Simulation summary

| compound | space group | case | method | result |
|---|---|---|---|---|
| Ta4AlW5 | P4/mmm | -2.4% biaxial strain in the (100) plane | HSE06 hybrid DFT | density of electronic states g(E) within roughly 0.2 eV on either side of the Fermi level 0.537 states/eV per atom; strain-induced change in total energy 24.14 meV atom⁻¹; mean in-plane stress σ<sub>∥</sub> (positive = tensile) -10.34 GPa |
| BeTe<sub>2</sub>Zn | P-4m2 | (001)-plane biaxial strain: +0.75% | PET-OMat-S+D3(BJ) (machine-learned potential) | cell volume per atom 25.1 A^3/atom |